Calculated properties

HSE06 with r2SCAN's spin-orbit shift run on bilayer with GeS on top of Bi₂Te₂Se finished: calculated bandgap of GeS = 2.38 eV
HSE06 with r2SCAN's spin-orbit shift run on bilayer with SnSb₂Te₄ on top of Bi₂Te₃ (remark: unreliable, as it has next to no gap) finished: calculated bandgap of SnSb₂Te₄ = 0.585 eV
HSE06 with r2SCAN's spin-orbit shift run on SnO on Bi2Te2S finished: calculated bandgap of SnO = 3.96 eV
HSE06 with r2SCAN's spin-orbit shift run on bilayer with MgI₂ on top of PbBi₂Te₄ finished: calculated bandgap of MgI₂ = 4.25 eV